DFT results

iridium ditelluride in C2/m by PET-OMat-S (machine-learned potential) (remark: doubtful: it includes the strain energy of another functional's geometry) → energy difference ΔE vs. the pyrite-type (Pa-3) polymorph -46.72 meV atom⁻¹
zinc diselenide in P6₃/mmc by r²SCAN+D3(BJ) (remark: doubtful: it includes the strain energy of another functional's geometry) → energy difference ΔE vs. the pyrite-type (Pa-3) polymorph 377.9 meV atom⁻¹
rhodium diselenide in P6₃/mmc by optB86b-vdW (remark: doubtful: it includes the strain energy of another functional's geometry) → energy difference ΔE vs. the pyrite-type (Pa-3) polymorph 264.4 meV atom⁻¹
1T-palladium diselenide in P3̄m1 by TPSS (remark: doubtful: it includes the strain energy of another functional's geometry) → energy difference ΔE vs. the pyrite-type (Pa-3) polymorph -34.38 meV atom⁻¹
RuSe2 in P-3m1 by PET-OMAD-S (machine-learned potential) (remark: doubtful: it includes the strain energy of another functional's geometry) → energy difference ΔE vs. the pyrite-type (Pa-3) polymorph 311.2 meV atom⁻¹